Computed values

PBEsol+D3(BJ) predicts that rock-salt CsCl (001) (film 13.8 angstroms in thickness) has a conduction band minimum below the vacuum level of 1.01 eV.

revPBE+D3(BJ) predicts that a (100) slab of strontium silver arsenide SrAg$_2$As$_2$ (P4/nmm) (film 8.8 angstroms in thickness) has a surface energy σ of 1.26 J/m².

SCAN predicts that Y$_3$InP$_3$N (P4/mmm) has an electronic density of states near the Fermi level (within about 0.4 eV) of 0.186 states/eV per atom.

Experimentally, SiO2 (phase not stated) has a mean surface energy of 0.287 J/m² (surface free energy in vacuo). PBEsol gives the (001) surface of α-cristobalite SiO2 (P41212) (8.8 Å film) a surface energy σ of 2.07 J/m².

PBE gives niobium replacing tin in SnSi$_3$CGe$_3$ (Cm) (on 1 of 4 sublattice sites) a calculated HOMO-LUMO gap of 0.000 eV.

r2SCAN gives NbWSe$_2$Te$_2$ (P$\bar{6}$m2) (remark: doubtful) an electronic density of states near the Fermi level (within about 0.4 eV) of 0.502 states/eV per atom.

r2SCAN predicts that a thin film exposing the (001) face of cobalt selenide Co$_3$Se$_4$ (thickness of about 11 Å, with substitution of the outermost Se by S) has a workfunction of 5.36 eV.

PBE+D3(BJ) gives a sheet of SnNb2S6 (C2/m) (2 layers) a workfunction of 5.58 eV.